Formula	System	Method	Remark	Result
amorphous-phase Ru$_{48}$Mo$_{12}$N$_{40}$	quenched from the melt	DFT-PBEsol	some light atoms bonded to each other; not fully relaxed; a learned potential made the glass	typical Mo–Mo NN distance 3.10 Å; typical nearest-neighbour distance from Mo to N 1.97 Å; typical nearest-neighbour distance from Mo to Ru 2.67 Å; typical N–N NN distance 2.69 Å; typical nearest-neighbour distance from N to Ru 1.95 Å; typical Ru–Ru NN distance 2.58 Å
amorphous-phase Ru$_{50}$Mo$_{50}$	quenched from the melt	DFT-PBEsol	a learned potential made the glass	typical Mo–Mo NN distance 2.62 Å; typical nearest-neighbour distance from Mo to Ru 2.53 Å; typical Ru–Ru NN distance 2.57 Å